titanium aluminum nitride (Ti2Al2N) (space group #166) | GGA-PBEsol | formation energy -0.97 eV/atom
titanium niobium carbide (TiNbC) (space group #156), m/n superlattice, m = 1, n = 1 | MACE-MPA-0 (machine-learned potential) | formation energy -0.62 eV/atom
Rb2HfF4Br2 (space group #12) | WC (remark: doubtful: it includes the strain energy of another functional's geometry) | formation energy -3.03 eV/atom
HgGeBi2 (space group I-42d) | TPSS (remark: doubtful: it includes the strain energy of another functional's geometry) | formation energy 0.22 eV/atom
magnesium cadmium selenide (MgCdSe2) (space group #12) | MACE-MPA-0 (machine-learned potential) | formation energy -0.85 eV/atom
lead copper oxide (PbCu2O3) (space group #59) | SevenNet-l3i5 (machine-learned potential) | formation energy -0.69 eV/atom
manganese iron lead germanide (Mn4Fe2Pb3Ge3) (space group #47), m/n superlattice, m = 1, n = 1 | HSE (remark: doubtful: it includes the strain energy of another functional's geometry) | formation energy 0.33 eV/atom
Cs2SnGeI6 (space group #160), m/n superlattice, m = 2, n = 2 | LAK (remark: doubtful: it includes the strain energy of another functional's geometry) | formation energy -1.10 eV/atom